Calculated properties

[r2SCAN+rVV10] RbAg3Te2 (P-1): net magnetic moment μ = 0.00 μ_B/atom
[ensemble Monte Carlo (on r2SCAN's valleys corrected by HSE06)] CuPt-ordered AlGaAs2 (R3m): transient electron drift velocity averaged over the initial 50 nm at 100 kV/cm = 3.20 10⁷ cm/s, v_drift (electrons, F = 100 kV/cm) = 0.99 10⁷ cm/s
[r²SCAN] HgAg2GeSeS3 (Pmn2_1): theoretical density = 5.78 g/cc, decomposition energy (negative if stable) = 10 meV/atom, E_coh = 2.95 eV/atom
[r²SCAN] Mg3LaSi8 (P-4m2): net magnetic moment μ = 0.00 μ_B/atom